Formula & System & Method & Remark & Result \\
\hline
the gas-phase oxidative addition Pt(CH3)2(CO) + Cl2 → Pt(CH3)2Cl2(CO) & - & PBE0-D3(BJ)//ωB97X-D3(BJ) & the same calculation in ωB97M-V missed its lab check on transition metals' reaction enthalpies & reaction enthalpy at 298 K -216.9 kJ/mol \\
gas-phase reaction Ru(C2H5)Cp(CO)2 + Si(CH3)(OSiH3)3 → Ru(CH3)Cp(CO)2 + Si(OSiH3)3(CH2CH3) & second reactant: a molecular model of a methyl; surface modeled: a low-k organosilicate & PW6B95-D3(BJ)//ωB97X-D3(BJ) & not checked against measurements & reaction enthalpy at 298 K 7.5 kJ/mol \\
the gas-phase protolysis Ta(NH2)Br4 + NH3 → Ta(NH2)2Br3 + HBr & - & PW6B95-D3(BJ)//ωB97X-D3(BJ) & the same calculation in ωB97M-V missed its lab check on transition metals' reaction enthalpies & reaction enthalpy at 298 K 47.8 kJ/mol \\
the gas-phase abstraction Pt(MeCp)(CH3)3 + O → Pt(cyclo[C(CH2)CHCHCHCH])(CH3)3 + OH & - & ωB97M-V//ωB97X-D3(BJ) & this method missed its lab check on transition metals' reaction enthalpies & reaction enthalpy at 298 K -42.7 kJ/mol; Gibbs energy of reaction at 100 °C and 1 bar -52.3 kJ/mol; Gibbs energy of reaction at 200 °C and 1 bar -55.6 kJ/mol; Gibbs energy of reaction at 300 °C and 1 bar -59.2 kJ/mol; Gibbs energy of reaction at 400 °C and 1 bar -62.9 kJ/mol \\
gas-phase addition of SiH$_2$Cl$_2$ to OsO$_4$ to form OsO$_3$(SiH$_2$ClO)Cl & - & PBE0-D3(BJ)//ωB97X-D3(BJ) & not checked against measurements & reaction enthalpy at 298 K 57.0 kJ/mol \\
gas-phase reaction CH3CH2N(CH3)CH3 → CH3CH2NCH3 + CH3 & - & ωB97M(2)//PBE0-D3(BJ) & not checked against measurements & reaction enthalpy at 298 K 329.9 kJ/mol \\
Mo(C$_2$H$_5$)Cl$_3$ + Zn(C$_2$H$_5$)$_2$ → Mo(C$_2$H$_5$)$_2$Cl$_2$ + Zn(C$_2$H$_5$)Cl (gas-phase ligand exchange) & - & CCSD(T)//ωB97X-D3(BJ) & not checked against measurements & reaction enthalpy at 298 K -47.7 kJ/mol \\
gas-phase proton-transfer reaction W(CH$_3$O)$_2$Br$_3$ + CH$_3$OH → W(CH$_3$O)$_3$Br$_2$ + HBr & - & PBE0-D3(BJ)//ωB97X-D3(BJ) & the same calculation in ωB97M-V missed its lab check on transition metals' reaction enthalpies; strong spin-orbit coupling is left out & reaction enthalpy at 298 K 18.8 kJ/mol \\
Ir(EtCp)(CO)2 + NH$_2$ → Ir(cyclo[C(CHCH$_3$)CHCHCHCH])(CO)$_2$ + NH$_3$ in the gas phase & - & PBE0-D3(BJ)//ωB97X-D3(BJ) & the same calculation in ωB97M-V missed its lab check on transition metals' reaction enthalpies & reaction enthalpy at 298 K -81.4 kJ/mol \\
gas-phase insertion Mo((CH3)3CN)2Cl2 + SiCl2 → Mo((CH3)3CN)2(SiCl3)Cl & - & PBE0-D3(BJ)//ωB97X-D3(BJ) & the same calculation in ωB97M-V missed its lab check on transition metals' reaction enthalpies & reaction enthalpy at 298 K -170.9 kJ/mol \\
insertion reaction RhCl(CO)$_2$ + GeH$_2$ → Rh(GeH$_2$Cl)(CO)$_2$ in the gas phase & - & CCSD(T)//ωB97X-D3(BJ) & the same calculation in ωB97M-V missed its lab check on transition metals' reaction enthalpies; the bond is only partly broken in the product & reaction enthalpy at 298 K -253.3 kJ/mol \\
gas-phase addition of HBr to RuOF$_4$ to form Ru(OH)BrF$_4$ & - & PW6B95-D3(BJ)//ωB97X-D3(BJ) & not checked against measurements; spin-contaminated & reaction enthalpy at 298 K -4.2 kJ/mol \\